DFT results

At the PBEsol ΔSCF on r²SCAN geometries level, the complex formed by an O dopant on a N site and a Mg dopant on a Si site (O_N–Mg_Si) in beta-silicon nitride (charge -1, on the N site with 3 Si at 1.73 Å, atom: O with 2 Si at 1.68 to 1.69 Å and 1 Mg at 1.98 Å, part of the defect) (remark: such values missed their lab check) shows a ΔE_B(O 1s) relative to O_N (q = +1) of -1.88 eV. According to HISS, interstitial H in amorphous InGaZnO4 (cooled at 3 K/ps) (remark: a learned potential made the glass; not checked against measurements; some of its traps are shallow in r2SCAN, and may ionise in a larger cell) has a transition energy E(+1/-1), standard deviation over sites of 0.18 eV and a standard deviation of the (+1/-1) charge transition level over sites, after any downhill hop in each charge state of 0.18 eV. According to optB88-vdW//rev-vdW-DF2, the reaction PF2O* → PF2* + O* on Rh(111) (remark: the same calculation in rev-vdW-DF2 missed its lab check) has an intrinsic activation energy of the surface step, from the adsorbed reactant of 1.49 eV. At the HSE06 ΔSCF on r²SCAN geometries level, the O atom (of those within 4 Å) whose 1s level changes most at an O vacancy holding one H (charge -1; with two electrons trapped on metals) in amorphous In-Ga-Zn oxide (In:Ga:Zn = 5:1:6) (remark: not checked against measurements; a learned potential made the glass; most sites may ionize in a larger cell; some sites aren't minima in HSE06; some sites include a lasting rearrangement of the glass; most sites are probably less stable than at charge +1) shows a site-to-site variation (1σ) in the O 1s core-level shift across 12 sites of 0.51 eV. At the RPBE//rev-vdW-DF2 level, CCHCHCCCH2CC adsorbed on the Ir(211) surface (remark: the same calculation in rev-vdW-DF2 missed its lab check) shows a formation energy (reference species: CH4(g), H2(g)) of 10.36 eV. At the DFT (LDA) level, perovskite SrHfO3 (stress-free, space group Pnma, pseudocubic axes a ≤ b ≤ c, single domain at 0 K and fixed strain) (remark: not checked against measurements) shows a secant permittivity along a between ±1 MV/cm of 29.2, a field-induced polarization along a at 1 MV/cm of 2.50 μC cm⁻² and a stored energy density at 1 MV/cm along a of 1.25 J/cm³. At the r²SCAN on r²SCAN+rVV10 geometries level, a C atom (bonded to 3 H and N; one of 2 alike) of intact adsorbed 1,3-dimethylimidazol-2-ylidene on bare W(110) (coverage 0.88 per nm²) shows a Bader atomic charge q(C) in the electronic ground state of 0.36 e, a final-state Bader charge of C, including the core-hole charge of -0.79 e and a Bader electron gain ΔN of the adsorbate in response to core ionization (overestimates the transferred charge) of 0.62. At the r²SCAN+rVV10 level, layered hexagonal (held flat) GaN (clamped to the wurtzite phase's (0001) plane at +1% biaxial strain) shows a cell volume normalised by the number of cation sites of 22.06 Å³, a lattice parameter ratio c/a of 1.542 and an in-plane film stress, averaged over the two in-plane directions (tensile > 0) of -13.8 GPa. At the DFT (r2SCAN) level, Ru (space group P63/mmc) (in tension along [2-1-10], other stresses relaxed) shows a lateral strain normal to both the tensile axis and [0001] at 1% elongation of -0.3 %, a lateral strain normal to both the tensile axis and [0001] at 2.5% elongation of -0.7 %, a lateral strain normal to both the tensile axis and [0001] at 5% elongation of -1.3 %, a lateral strain normal to both the tensile axis and [0001] at 7.5% elongation of -2.0 %, a lateral strain normal to both the tensile axis and [0001] at 10% elongation of -2.6 % and a lateral strain normal to both the tensile axis and [0001] at 12.5% elongation of -3.4 %. According to PBEsol + Boltzmann transport with a constant mean free path, orthorhombic PtScP (space group Pnma) (r2SCAN cell and atomic positions, with c > a > b) (remark: not checked against measurements) has a transverse orbital magnetoresistance Δρ/ρ at Bλ = 100 T nm (averaged over three axes) of 4.1 %, a transverse orbital magnetoresistance Δρ/ρ at Bλ = 1000 T nm (averaged over three axes) of 200 %, an orbital contribution to the longitudinal magnetoresistance at Bλ = 100 T nm, averaged over x, y and z of 1.2 % and an orbital contribution to the longitudinal magnetoresistance at Bλ = 1000 T nm, averaged over x, y and z of 26 %. According to hybrid DFT (HSE06), a Ta dopant on a C site (Ta_C) in 4H-silicon carbide (space group P6_3mc) (at the 2a Wyckoff position with 4 Si nearest neighbours, average distance 1.89 Å) (remark: spin-orbit coupling matters here, and is left out; less sure for a partly filled d or f shell; the host's gap may be too narrow) has a (0/-1) acceptor level above the valence band of 2.77 eV and a (0/-1) acceptor level below the conduction band of 0.37 eV. At the rev-vdW-DF2//PBE0-D3(BJ) level, the gas-phase reaction CH3OH → CH3 + OH shows a molar enthalpy of reaction at 298 K of 395.2 kJ mol⁻¹. According to r²SCAN+rVV10, SiMe2(NMe2)2 adsorbed on bare rutile TiO2(110) (molecularly adsorbed at 0.87 per nm²) has a shortest bond from adsorbate N to surface Ti of 2.54 angstrom, a largest Si-N bond length change upon adsorption of 0.089 angstrom, a largest C-N bond length change upon adsorption of 0.042 angstrom and a largest Si-C bond length change upon adsorption of -0.017 angstrom. According to r²SCAN+rVV10, the band of the rock of CH3 bonded to Si (the highest in wavenumber of 3 such; 3 modes per cell) at the reacting site after the step O-H* + SiMe3(NMe2) → O-SiMe3* + HNMe2 on Ge(100)-(2×1), with one OH and one H on each dimer, and every OH on the same side of the row (1.3 nm² cell) (remark: the product may have lower forms) has an intensity-weighted band centre (harmonic) of 855 cm^-1 and a harmonic freq. (deuterated, H → D) of 738 cm^-1. At the hybrid DFT (HSE06) level, Mn_Mo defect in a free-standing 2H-MoTe2 monolayer (remark: such sites, shapes and spins missed their lab check) shows a separation between the Mn atom and its closest neighbour, Te, for q = +1 of 2.69 angstrom, a Bader charge of Mn for the defect in charge state +1 of 0.76 e, a separation between the Mn atom and its closest neighbour, Te, for q = 0 of 2.67 angstrom, a Bader charge of Mn for the defect in charge state 0 of 0.77 e, a separation between the Mn atom and its closest neighbour, Te, for q = -1 of 2.66 angstrom and a Bader charge of Mn for the defect in charge state -1 of 0.78 e. According to DFT (r2SCAN), the complex formed by a F interstitial defect and a lattice vacancy (F_i–Vac_Si) in silicon (Si) (most stable configuration of each charge state) has a relaxation volume ΔV_rel of the 0 charge state of -3.7 Å³, a biaxial strain coefficient of the defect formation energy ((001) plane, tensile positive), lowest value over all orientations, charge state 0 of -26 meV/%, an upper bound over defect orientations of the formation energy change per unit tensile biaxial strain in the (001) plane, defect charge 0 of 138 meV/%, a rate of change of the formation energy with uniaxial-stress tensile strain along [110], q = 0, lowest value over orientations of -36 meV/% and a highest slope of formation energy vs. tensile strain among defect orientations, uniaxial stress along [110], charge 0 of 161 meV/%. According to PBE0-D3(BJ)//ωB97X-D3(BJ), the gas-phase dissociation Mo(NtBu)F → Mo(NtBu) + F (remark: not checked against measurements; a ground state's spin is unsure) has a BDE at 0 K of 6.38 eV. According to r²SCAN+rVV10, the reaction Si2Cl6(g) + H* → SiCl3* + SiHCl3(g) (exchange with a surface group; the two bonds swap partners) at a surface Ge atom next to Si on 2×1-reconstructed silicon (001) surface passivated with hydrogen (2.36 nm² supercell) has a final length of the Si-Ge bond formed in the reaction of 2.37 angstrom. According to scalar-relativistic LDA, the Pd + Ag system (two neutral atoms in free space) (lowest electronic state obtained, classical binary collision, repulsive part of the potential only, energy in the centre-of-mass frame) (remark: not checked against measurements) has a momentum-transfer cross section at 100 eV of 5.04 Å², a momentum-transfer cross section at 300 eV of 3.26 Å², a momentum-transfer cross section at 1000 eV of 1.85 Å² and a momentum-transfer cross section at 3000 eV of 1.02 Å². According to hybrid DFT (HSE06), O vacancy with added H near the amorphous Al2O3/amorphous InGaZnO4 interface (in the amorphous InGaZnO4, 6.4 Å away from interface 1) (remark: one site in one model; the defect moves or rebonds away from this site; a lower structure may be missing; the passivant doesn't stay bonded at the defect; includes a wider rearrangement of the stack; not checked against measurements) has an E_bind (> 0 if bound) relative to interstitial H 4.7 Å into amorphous InGaZnO4, E_F at VBM (a-InGaZnO4) of -0.26 eV, a H dissociation energy to interstitial H 4.7 Å into a-InGaZnO4, E_F at mid-gap of a-InGaZnO4 of -0.26 eV and an E_b(H) referenced to H interstitial 4.7 Å inside a-InGaZnO4, bound > 0, E_F = E_C of a-InGaZnO4 of -0.26 eV. According to ωB97M-V//r²SCAN+rVV10, PH2(tBu) adsorbed on α-cristobalite SiO2(101) with 4.9 single silanols per nm² (molecularly adsorbed at 0.61 per nm²) (remark: the same calculation in r2SCAN+rVV10 missed its lab check) has a binding energy to the surface (negative if bound) of -0.58 eV. At the hybrid DFT (HSE06) level, an Al dopant on a Ge site (Al_Ge) in triclinic Ge4Se3S (space group P-1) (ordered alloy, host site 2i (neighbors: 1 × S, 2 × Se, ⟨d⟩ = 2.53 Å)) (remark: a charge may not be stable; not checked against measurements) shows a zero-phonon line for electron capture in charge state 0 of 0.75 eV, a relaxation energy for electron capture in charge state 0 of 0.48 eV, a mean phonon energy ħω for electron capture at q = 0 of 21 meV, a lower bound on the HR factor for electron capture at charge 0 of 22.7 and a classical CC-diagram barrier to nonradiative electron trapping by a defect of charge 0 of 0.04 eV. According to DFT (r2SCAN), B-substituted AlN in the layered hexagonal phase, kept flat, with B at 8.33% cation-site occupancy (epitaxially strained to the (0001) plane of the wurtzite phase at -1% biaxial strain, single Al44B4N48 SQS) (remark: not checked against measurements) has a cell length a of 3.034 angstrom and a unit-cell edge c of 4.697 angstrom. At the r²SCAN+rVV10 on rescaled rev-vdW-DF2 geometries level, subsurface interstitial H under the Si-terminated CoSi2(111) surface (2.0 H atoms/nm², most stable site up to 2.58 Å deep) (remark: the same calculation in rev-vdW-DF2 missed its lab check on pure metals; the thin clean slab is slightly more stable with its upper planes slid) shows an incorporation energy of H with μ_H = ½ E(H2) (gas-phase molecule, negative if exothermic) of 0.78 eV and a relative energy vs. surface H of 1.30 eV. At the ωB97M-V//PBE0-D3(BJ) in PySCF level, the gas-phase reaction InH2(SMe) → InH + MeSH (remark: not checked against measurements) shows a one-step activation enthalpy at 298 K of 194.9 kJ mol⁻¹. At the transition-state theory on PBE0-D3(BJ) level, the gas-phase reaction TiCp(NMe2)3 + H2O → TiCp(NMe2)2(OH) + HNMe2 (remark: not checked against measurements; the barrier from the reactants' complex may be much higher) shows a log10 of the reaction frequency per molecule (s⁻¹) in 100 Pa of co-reactant at 200 °C of -1.7, a log10 of the reaction frequency per molecule (s⁻¹) in 100 Pa of co-reactant at 300 °C of -1.2 and a log10 of the reaction frequency per molecule (s⁻¹) in 100 Pa of co-reactant at 400 °C of -0.8. According to optB88-vdW//rev-vdW-DF2, cyclo[CH2CH2CH2CH2CH] adsorbed on N-terminated ε-TaN(10-11) (remark: the same calculation in rev-vdW-DF2 missed its lab check) has a formation energy (reference species: CH4(g), H2(g)) of 2.57 eV. At the DFT (r2SCAN) level, wz-GaN:Ca,Si with 16.7% Ca and 16.7% Si as percentages of all cation sites ((0001) film, +2% biaxial strain, one Ga32Ca8Si8N48 SQS) (remark: not checked against measurements) shows a piezoelectrically stiffened longitudinal sound velocity along the c axis of 7.41 km s⁻¹. At the PBEsol on HSE06 geometries level, Ga on Zn's site next to a vacancy of Zn in wurtzite ZnO (space group P63mc) (charge +1, spin 1, about Cs symmetry, nucleus: Zn with 4 O at 1.94 to 2.00 Å, 2.0 Å from the atom with the most spin, mean of 2 alike, the lower in isotropic coupling's size of 2 such) shows an eQV_zz/h (⁶⁷Zn) of 11.8 MHz and an atomic spin population (Voronoi partitioning) of 0.016 electrons. At the ωB97M-V/SMD//B3LYP-D4 level, Ge-N bond breaking at the oxidized surface of germanium nitride (modeled by the cluster Ge(OH)3-NHGe(OH)3) by an aqueous F⁻ etchant (1 M etchant, 3 more waters treated explicitly, associative channel) (remark: this method missed its lab check) shows an overall free-energy barrier ΔG‡ (25 °C, largest climb from the reactants or any earlier minimum) of 51.0 kJ mol⁻¹, a log10 of the Eyring rate constant per bond (s⁻¹) at 25 °C and 1 M etchant of 3.9 and a log10 k_Eyring (second order, per bond, k in L mol⁻¹ s⁻¹, dilute limit, 25 °C) of 3.9. At the DFT (r2SCAN) level, V_O with 2 added F near the a-Al2O3/a-In3GaZn2O8 interface (in the amorphous Al2O3, 0.4 Å away from interface 2) (remark: one site in one model; a nearby site is lower; a lower state of another sort isn't counted; includes a wider rearrangement of the stack; a lower structure may be missing; not checked against measurements) shows an E_bind (>0 if bound) with respect to 2 separate F_i at 4.8 Å inside a-Al2O3, E_F at the a-In3GaZn2O8 valence-band maximum of 2.45 eV, a binding energy (positive if bound) relative to 2 separate atoms of interstitial F 4.8 Å into the amorphous Al2O3, Fermi level at mid-gap of amorphous In3GaZn2O8 of 2.45 eV and an energy gained by binding 2 separate interstitial F atoms from 4.8 Å into a-Al2O3 (positive if bound), E_F at the bottom of the a-In3GaZn2O8 conduction band of 2.45 eV. According to r²SCAN+rVV10 with PBEsol's Born charges and ε∞, rutile TiO2 with 4 Al for Ti and 2 O vacancies in 16 formula units (lowest arrangement found, stress-free, space group C2/m, the ideal rutile cell's axes a ≤ b, single domain at 0 K and fixed strain) (remark: this method missed its lab check; undoped rutile TiO2 comes out much too soft) has a smallest principal static dielectric constant ε_s,min of 17.6, a middle principal value of the diagonalised static permittivity tensor of 24.4 and a largest principal static dielectric constant of 45.7.